Calculations on Bi substituting for Mn in Cs2MnCl4 in C2/m (1 in 4) with DD-RSH-CAM (remark: doubtful) yield a computed widest gap near the Fermi level of 2.611 eV.
With PET-MAD-S 1.6 (machine-learned potential), we obtain for Y$_2$Ga$_2$S in No. 12 a volume of 21 Å³ per atom.
Calculations on Ba$_2$IrO$_6$ (110) in No. 225 (11.4 Å thick layer) with LDA yield a density of states within about 0.2 eV of the Fermi level of 0.709 states/eV per atom.
Calculations on NiAu$_5$ (100) in No. 12 (17.5 Å thick layer) with r2SCAN yield a surface energy of 1.0 J/m².
Calculations on ordered K$_{0.5}$Li$_{0.5}$CuCl$_2$ (001) in No. 23 (16.0 Å thick layer) with HSE06 yield a surface energy of 0.1 J/m².
With HSE06, we obtain for Mg substituting for Al (next to 4 P) in InAl3P3Sb in R3m (1 in 12) (remark: doubtful) a computed widest gap near the Fermi level of 1.113 eV, a net spin moment of the cell of 0.000 μB and a largest spin moment on one atom of 0.000 μB.
Calculations on the $\mathrm{In_{Sn}}$ defect (site 1 of 2) in ordered Mg$_{0.5}$Zn$_{0.5}$SnAs$_2$ in No. 82 (1 out of 10) with HSE06 yield a computed gap between filled and empty levels of 0.000 eV.
Calculations on Ti$_2$InN (10$\bar{1}$0) in No. 194 (5.3 Å thick layer) with HISS yield a density of states within about 0.2 eV of the Fermi level of 0.557 states/eV per atom.
Calculations on the neutral $\mathrm{V_{Ge}}$ defect (site 5 of 11) in ordered Ge$_{2.75}$Si$_{0.25}$C in No. 6 (48-atom host supercell) with r2SCAN yield a mean outward shift of the defect site's first shell of neighbours of -0.575 Å and a largest shift of a host atom of 1.900 Å.
With EAM (force field), we obtain for NiCu$_3$ in No. 59 a volume of 12 Å³ per atom.
With LDA, we obtain for the $\mathrm{Co_{Ni}}$ defect in YNi$_4$Zn$_8$ in No. 12 (1 out of 8) a density of states within about 0.4 eV of the Fermi level of 0.563 states/eV per atom.
Calculations on a neutral Cu vacancy (site 1 of 2) in NbCu2 in P63/mmc (36-atom cell) with LDA yield a density of states within about 0.4 eV of the Fermi level of 1.097 states/eV per atom.
With r2SCAN, we obtain for the (010) surface of Y2Cu2O5 in C2/m (3.9 Å film) a surface energy of 1.3 J/m².
Calculations on the $\mathrm{Co_{Pd}}$ defect in Pd$_2$In$_3$ in No. 164 (1 out of 12) with HSE06 yield a density of states within about 0.4 eV of the Fermi level of 0.259 states/eV per atom.
Calculations on a neutral N-on-C antisite (site 2 of 2) in Ti8C3N5 in P-1 (32-atom cell, from the pure elements) with HSE06 (remark: doubtful: it includes the strain energy of another functional's geometry) yield a defect formation energy of -1.4 eV.
Calculations on AgZnGa (11$\bar{2}$0) in No. 156 (8.8 Å thick layer) with r2SCAN+D3(BJ)-ATM yield a work function of 4.4 eV.